otherwise H-passivated (110) surface of Si, band of the rock of SiH3 bonded to Si (2 modes per cell) at the reacting site before the step SiH3* → SiH* + H2(g) (at two bonded surface atoms (Si-SiH3 and Si-H)), 1.3 nm² supercell; r2SCAN+rVV10; ω$_{harm}$ (lowest mode of the band) 519 cm-1; harmonic wave number of the uppermost mode in the band 529 cm-1
(-111) facet of monoclinic HfO$_{2}$ hydroxylated to 2.3 terminal and 2.3 bridging OH sites per nm², band of the rock of CH3 bonded to Si (mixed with the bend of OH bonded to two Hf; antisymmetric Si-C stretch of CH3 bonded to Si; the 2nd highest in wavenumber of 3 such; 2 modes per cell) at the reacting site after the step O-H* + SiMe3Cl → O-SiMe3* + HCl, 1.3 nm² supercell; r2SCAN+rVV10 (remark: such values missed their lab check in r2SCAN+rVV10; the product may have lower forms); ω$_{harm}$ (lowest mode of the band) 737 cm-1; harmonic wave number of the uppermost mode in the band 769 cm-1; harmonic infrared absorption frequency for surface-normal polarisation 755 cm-1; harmonic wavenumber ν̃ probed by an in-plane electric field 764 cm-1
α-cristobalite SiO$_{2}$(101) with a single-silanol density of 4.9 nm⁻², band of the O-C stretch of CH3 bonded to O (mixed with the skeletal bend at Si bonded to C and three O; 2 modes per cell) at the reacting site after the step O-H* + Si(nPr)(OMe)3 → O-Si(nPr)(OMe)2* + MeOH, 1.6 nm² supercell; r2SCAN+rVV10 (remark: such values missed their lab check in r2SCAN+rVV10; the product may have lower forms); ω$_{harm}$ (lowest mode of the band) 1086 cm-1; harmonic wave number of the uppermost mode in the band 1097 cm-1
hydroxylated α-Al$_{2}$O$_{3}$(0001) surface with 5.1 terminal and 5.1 bridging OH groups per nm², band of the bend of OH bonded to three Al (the lower in wavenumber of 2 such; 7 modes per cell), 1.4 nm² supercell; r2SCAN+rVV10 (remark: such values missed their lab check in r2SCAN+rVV10); ω$_{harm}$ (lowest mode of the band) 695 cm-1; harmonic wave number of the uppermost mode in the band 744 cm-1
β-Si$_{3}$N$_{4}$(0001) functionalized with NH$_{2}$ at 6.0/nm² and NH at 6.0/nm², band of the umbrella of CH3 bonded to N (mixed with the antisymmetric deformation of CH3 bonded to N; 4 modes per cell) at the reacting site after the step N-H* + SiMe2(NMe2)2 → N-SiMe(NMe2)2* + CH4, 1.5 nm² supercell; r2SCAN+rVV10 (remark: such values missed their lab check in r2SCAN+rVV10; the product may have lower forms); ω$_{harm}$ (lowest mode of the band) 1430 cm-1; harmonic wave number of the uppermost mode in the band 1463 cm-1
otherwise clean Ge(001)-2×1, band of the bend of GeH bonded to three Ge (2 modes per cell) at the reacting site before the step I* + H* → HI(g) (at facing atoms of two dimer rows (Ge-I and Ge-H)), 2.6 nm² cell; r2SCAN+rVV10; ω$_{harm}$ (lowest mode of the band) 516 cm-1; harmonic wave number of the uppermost mode in the band 549 cm-1
AlN(10-10), with one OH on each top Al and one H on each top N, band of the torsion of OH bonded to Al (6 modes per cell), 0.9 nm² cell; r2SCAN+rVV10 (remark: less sure, as it couples to atoms that were held); ω$_{harm}$ (lowest mode of the band) 512 cm-1; harmonic wave number of the uppermost mode in the band 535 cm-1